First-principles data

1. the reaction 2 RuH2(PF3)4(g) + 6 SiH2I2(g) → Ru2Si3(s) + 3 SiI4(g) + 8 PF3(g) + 8 H2(g): CCSD(T) with measured sublimation enthalpies and rev-vdW-DF2's formation energy of the solid ΔH_298K for the reaction 0.83 eV
2. the reaction Cu(hfac)(vtms)(g) + 7/3 [AlH(CH3)2]3(g) → CuAl2(s) + Al(hfac)(CH3)2(g) + 4 Al(CH3)3(g) + vtms(g) + 7/2 H2(g), hfac: hexafluoroacetylacetonate, vtms: vinyltrimethylsilane, SiC5H12: ωB97M(2) with measured sublimation enthalpies and rev-vdW-DF2's formation energy of the solid (remark: the same calculation in ωB97M-V missed its lab check) ΔH_298K for the reaction 0.71 eV
3. reaction [NiCl2]2(g) + 8 SiHCl3(g) → Ni2Si(s) + 7 SiCl4(g) + 4 H2(g): ωB97M(2) with measured sublimation enthalpies and rev-vdW-DF2's formation energy of the solid (remark: the same calculation in ωB97M-V missed its lab check) ΔH_298K for the reaction -5.40 eV
4. reaction of IrF₆ gas with 3 SiH(CH₃)₃ gas to form solid iridium, 3 SiF(CH₃)₃(g) and 3 HF(g): ωB97M(2) with measured sublimation enthalpies (remark: the same calculation in ωB97M-V missed its lab check) ΔH_298K for the reaction -11.37 eV
5. the reaction MoF6(g) + 3/2 N2H4(g) → Mo(s) + 3/2 N2(g) + 6 HF(g): CCSD(T) with measured sublimation enthalpies ΔH_298K for the reaction -2.55 eV
6. reaction NbCp(CO)4(g) + 2 SiH3CH3(g) → NbSi2(s) + 5/3 CH3CCH(g) + 4 CO(g) + 7/6 H2(g) + 2 CH4(g): ωB97M-V with measured sublimation enthalpies and rev-vdW-DF2's formation energy of the solid (remark: this method missed its lab check) ΔH_298K for the reaction 1.44 eV
7. the reaction Ru(dmbd)(CO)3(g) + 3 HCHO(g) → Ru(s) + CH3CCH(g) + 3 C2H4(g) + 3 CO2(g), dmbd: 2,3-dimethylbutadiene: ωB97M(2) with measured sublimation enthalpies (remark: the same calculation in ωB97M-V missed its lab check) ΔH_298K for the reaction 0.03 eV
8. the reaction Ti(N(CH3)2)2Cl2(g) + 2 SiH3CH3(g) → TiSi2(s) + 2 CH3NCH2(g) + 2 H2(g) + 2 CH4(g) + 2 HCl(g): ωB97M(2) with measured sublimation enthalpies and rev-vdW-DF2's formation energy of the solid (remark: the same calculation in ωB97M-V missed its lab check) ΔH_298K for the reaction 3.04 eV